First-principles data

When rhombohedral ordered Ga0.75Al0.25P0.5Sb0.5 (R3m, #160) is calculated with CAM-B3LYP+SOC, the computed E_gap is 2.5 eV.
When magnetite (Fe3O4) (at a pressure of 15 GPa) is calculated with PBEsol (remark: doubtful: the run may have ended in a false, metastable or unconverged electronic or spin state), the highest spin magnetic moment among all atomic sites is 3.050 μ_B. In experiments on Fe3O4 (Fd-3m) at ambient pressure, the ordered moment is 4 μB (powder, for Fe, 298 K, A (tetrahedral) site, room temperature uncertain).
When Rb2TiCl4Br2 (I4/m) (on the lattice of Rb2ZrCl4Br2) is calculated with HSE06, the lowest Γ-point phonon frequency excluding acoustic modes (imaginary reported as negative) is 28.15 cm-1.
When monoclinic Li2CaBr4 (C2/m, #12) is calculated with PBEsol, the average electron effective mass is 0.36 m0.